With HSE06+D3(BJ), we obtain for trigonal Ta₂WS₄Te₂ in P3m1 (remark: doubtful: it includes the strain energy of another functional's geometry) an enthalpy of formation of -0.8 eV atom⁻¹.